DFT results

r²SCAN+rVV10 predicts that triclinic C12H14MnN4O14 (P-1) has a highest spin magnetic moment among all atomic sites of 4.030 μB. r²SCAN+rVV10 gives C22H14N2 (P21/c) (at 1 GPa) (remark: doubtful) a hole conductivity effective mass (directional harmonic mean) of 2.209 m0. r2SCAN meta-GGA predicts that BaSrZn2Sn2 (P-3m1) (-0.8% biaxial strain in the (0001) plane) has a calculated bandgap of 0.0 eV. r²SCAN-L gives rhombohedral Cu1 Ni1 Si1 Sr1 (R3m) a density of states N(E) averaged over approximately E_F ± 0.2 eV of 0.456 states/eV per atom and a mean Fermi velocity ⟨v_F⟩ of 5.525 10⁵ m/s. PBEsol+SOC gives infinite-layer SrCuO2 (P4/mmm) a density of states N(E) averaged over approximately E_F ± 0.2 eV of 0.182 states/eV per atom and a mean Fermi velocity ⟨v_F⟩ of 6.651 10⁵ m/s. DFT (PBEsol) predicts that triclinic Co1 H4 K2 O10 Te2 (P-1) (remark: doubtful) has a calculated bandgap of 0.4 eV. HSE06 hybrid DFT gives tetragonal Ag4 Au4 Ge1 (I4/mmm) (keeping the Au4Ag4Sn lattice) a calculated bandgap of 0.0 eV. DFT-LDA predicts that triclinic C14H14Br2N2OZn (P-1) (remark: doubtful) has an electron effective mass of 5.60 m0. revTPSS gives tetragonal Bi1 In1 Se2 (P4/mmm) (remark: doubtful) a density of states N(E) averaged over approximately E_F ± 0.2 eV of 0.449 states/eV per atom and a mean Fermi velocity ⟨v_F⟩ of 4.732 10⁵ m/s. r²SCAN+D3(BJ) gives Cs2SnCl3Br (I4mm) a V/N of 38 Å³/atom. mBEEF gives Cu3Au-type Pt3Sn ([110], [001] shear strain component = +5.4%) a density of states N(E) averaged over approximately E_F ± 0.2 eV of 0.305 states/eV per atom, a mean Fermi velocity ⟨v_F⟩ of 3.226 10⁵ m/s, an E_strained − E_unstrained of 10.90 meV atom⁻¹ and a shear stress σ_s of 4.323 GPa. r²SCAN+SOC gives tetragonal In1 P2 Zn2 (I4/mmm) a V/N of 20 Å³/atom. r2SCAN meta-GGA predicts that tetragonal Fe7 Pd5 Pt2 (P4/mmm) has a calculated bandgap of 0.0 eV. MACE-MPA-0 (machine-learned potential) predicts that cubic Ge3 Pu1 (Pm-3m) (remark: not the ground state) has a polycrystalline longitudinal elastic wave velocity v_l of 3.728 km s⁻¹, an isotropic aggregate V_S of 2.015 km s⁻¹ and a Debye characteristic temperature from elastic data of 248.6 K. rev-vdW-DF2 gives trigonal ordered TiS0.5Se1.25Te0.25 (P3m1) a calculated bandgap of 0.0 eV. DFT (PBEsol) predicts that tetragonal ordered CuSn0.5Si0.5P2 (I-4) has a V/N of 19 Å³/atom.